First-principles data

[DFT-LDA] BiSbSTe2, 2D form: valence band maximum below the vacuum level = 5.45 eV
[GGA-PBEsol] MgNb2O6 (P-421m), (100) surface, 4.8 Å film: valence band maximum below the vacuum level = 8.03 eV
[optB88-vdW] WS2, 2D form: valence band maximum below the vacuum level = 5.75 eV
[PBE+rVV10L] Pt2PBr (No. 160), 2D form, 1-layer-thick film (remark: doubtful): valence band maximum below the vacuum level = 5.55 eV